Simulation summary

compound, case, functional, remark, result
"2-atom copper cluster on the (111) surface of silicon, each top Si atom capped by one H", "lowest total energy among the structures sampled, no cluster-surface reaction", rev-vdW-DF2, the same calculation in r2SCAN+rVV10 missed its lab check; rests on an intact structure that is metastable against reacting with the surface, energy per atom relative to the bulk metal 1.81 eV; binding energy per atom against free atoms (positive if bound) 1.79 eV
Ru_2 cluster adsorbed on the α-cristobalite SiO₂(101) surface at a coverage of 4.9 single silanols/nm², "lowest total energy among the structures sampled, no cluster-surface reaction", DFT (PBEsol), the same calculation in r2SCAN+rVV10 missed its lab check; rests on an intact structure that is metastable against reacting with the surface; a cluster changed between flat and heaped in this method; the flat form isn't level, energy per atom relative to the bulk metal 5.02 eV; binding energy per atom against free atoms (positive if bound) 2.74 eV
"a 5-atom Co cluster on bare TiN(111), ending in Ti", "lowest form found, unreacted with the surface", DFT (PBEsol), the same calculation in r2SCAN+rVV10 missed its lab check; the slab's magnetism may be an artefact, energy per atom relative to the bulk metal 0.38 eV; binding energy per atom against free atoms (positive if bound) 5.44 eV; energy to split into adsorbed clusters of 3 and 2 atoms 0.73 eV
a 2-atom Pd cluster on bare monoclinic HfO2(-111), "lowest form found, unreacted with the surface", r2SCAN+rVV10, this method missed its lab check; this method wrongly makes the bulk metal magnetic, energy per atom relative to the bulk metal 1.89 eV